Calculations on a parallel bilayer of WSi₂N₄ midway between AbBcBbA BcCaCcB and AbBcBbA CaAbAaC stacking (anion sites in capitals, lowest plane first, at a biaxial strain of -4%) with optB86b-vdW (remark: not checked against measurements) yield an energy referenced to the AbBcBbA BcCaCcB stacking configuration of 8.51 meV per unit cell and a vdW gap d_vdW (atomic plane to atomic plane) of 3.053 Å.